Simulation summary

We ran r2SCAN on YPdGa3 (Pnma) and found that its Ga 4p PDOS per atom integrated over occupied states is 2.1 and its EF-referenced center of mass of the occupied Ga 4p partial DOS is -3.21 eV.
When LaRu2B2 (Fddd) is calculated with r2SCAN, the density of states at the Fermi level is 0.38 per eV per atom.
We ran r2SCAN on BaRuIrB2 (I-4m2) and found that its interband part of Im ε(ω) at a photon energy of 0.5 eV is 2.5, its interband part of Im ε(ω) at a photon energy of 0.75 eV is 7.1, its interband part of Im ε(ω) at a photon energy of 1 eV is 6.0, its interband part of Im ε(ω) at a photon energy of 1.25 eV is 5.9, its interband part of Im ε(ω) at a photon energy of 1.5 eV is 6.2 and its interband part of Im ε(ω) at a photon energy of 2 eV is 8.6.
We ran r2SCAN on CdCsO₄P (#4) and found that its energy offset between the first and second valence bands is 0.12 eV.
We ran r2SCAN on Hf6Zn5In (Immm) and found that its PDOS(EF) of hafnium 5d orbitals per eV per atom of Hf is 0.87, its PDOS(EF) of zinc 3d orbitals per eV per atom of Zn is 0.011, its PDOS(EF) of indium 5s orbitals per eV per atom of In is 0.015 and its PDOS(EF) of indium 5p orbitals per eV per atom of In is 0.17.
We ran r2SCAN+rVV10 on calcium indium aluminum selenide (Ca₂InAlSe₅) (#36) and found that its principal EFG component Vzz at the In site is 2.60 ×10²¹ V/m², its ηQ(In) is 0.02, its magnitude of the In quadrupole coupling constant is 48.6 MHz, its highest ν_NQR(In) is 8.10 MHz, its principal EFG component Vzz at the Al site is -1.25 ×10²¹ V/m² and its ηQ(Al) is 0.63.
When La2Ir3Si (R-3m) is calculated with r2SCAN, the DOS at the Fermi level (SOC included) is 0.60 per eV per atom and the SOC-corrected cohesive energy is 6.11 eV per atom.
We ran r2SCAN+rVV10 on potassium sodium silver antimonide (KNaAgSb) (#11) and found that its E_hull is 5 meV/atom, its atomisation energy per atom is 2.45 eV per atom, its calculated density is 4.12 g/cm3 and its heat of formation with spin-orbit effects included is -0.447 eV per atom.
We ran r2SCAN on Ag6TeF12 (R-3) and found that its density of states at the Fermi level is 0.38 per eV per atom.
When Bi₃Br₇Te (#156) is calculated with r2SCAN+rVV10 shifted to the HSE06 gap, the refractive index for 589 nm light polarised normal to the c axis is 2.75 and the refractive index for 589 nm light polarised parallel to the c-axis is 2.63.
When Na3USn2Se6 (C2/m) is calculated with HSE06, the calculated E_gap is 1.2 eV.
When C16H18CuN4O12 (P-1) is calculated with r2SCAN+rVV10, the ratio of bulk modulus to shear modulus is 2.22, the longitudinal sound velocity is 4.74 km/s, the transverse wave speed cT is 2.52 km/s, the average speed of sound is 2.81 km/s, the Debye temperature TD is 407 K and the minimum lattice thermal conductivity κ_min is 1.3 W/m-K.